DFT results

TaNb3Zn4 (I4mm) was studied in HSE03, where its calculated band gap equals 0.00 eV.
Within EAM (force field), Ta2NiPd11Al2 (I4/mmm) is found to have a transverse speed of sound in a polycrystal of 1.478 km/s and an elastic Debye temperature of 201.9 K.
orthorhombic SrSn2Te3 (Pmc21) was studied in HSE06, where its calculated smallest direct gap equals 0.895 eV.
Within r2SCAN, Mn at the Ir position in hexagonal Ca5Ir3O12 (P-62m) (1 out of 6) (remark: doubtful: the cells may be in different spin or electronic states, so their differences needn't come from the stated change) is found to have a density of states within about 0.4 eV of the Fermi level of 0.277 states/eV per atom.
Within LDA, tetragonal RuCu2Al3 (P4/mmm) (remark: doubtful: it includes the strain energy of another functional's geometry) is found to have an energy of formation of -0.42 eV per atom.
Within PBEsol+DMFT, Cl at the S position (site 4 of 4) in hexagonal V2TaMoS8 (P-6m2) (1 out of 24) is found to have a largest lasting moment of a d shell in the paramagnet of 0.599 μB and a largest instantaneous moment of a d shell of 1.852 μB.
Within TASK, the (010) face of monoclinic BaGaSnSb3 (P21/m) (film thickness 9.0 Å) is found to have an electron affinity of 3.72 eV.
Ca at the Mg position in tetragonal MgCe2Cu2 (P4/mbm) (1 out of 6) was studied in PBEsol (remark: doubtful), where its density of states within about 0.4 eV of the Fermi level equals 3.633 states/eV per atom and its net spin moment of the cell equals 2.05 μB.
The (100) face of orthorhombic Ti3Ta (Imm2) (film thickness 4.2 Å) was studied in r2SCAN+D3(BJ)-ATM+SOC, where its density of states within about 0.2 eV of the Fermi level equals 1.213 states/eV per atom.
Within SG4, the neutral In vacancy in cubic Ir7In (Fm-3m) (32-atom simulation cell, In-rich chemical potentials) (remark: doubtful) is found to have a defect formation energy of 1.57 eV.
The (10-10) face of trigonal RaSr2S3 (P-3m1) (film thickness 11.3 Å) was studied in HSE06, where its ionization potential equals 3.83 eV.
A 2D sheet of ditin trioxide (Sn2O3) was studied in HSE06, where its calculated widest gap near the Fermi level equals 2.875 eV and its calculated gap between filled and empty levels equals 2.875 eV.
Within r2SCAN, LaScAgGa (F-43m) is found to have a density of states within about 0.4 eV of the Fermi level of 0.799 states/eV per atom.
Within AM05, Zr3Ge (P1) is found to have a density of states within about 0.4 eV of the Fermi level of 0.994 states/eV per atom.
Within LAK, orthorhombic Mg2LaPd (Cmcm) (remark: doubtful: it includes the strain energy of another functional's geometry) is found to have an energy of formation of -0.52 eV per atom.
Within GAM, a (110) surface slab of Y3ScIn4 (~10 Å thick, outermost In replaced by Ga) is found to have a density of states within about 0.2 eV of the Fermi level of 0.740 states/eV per atom.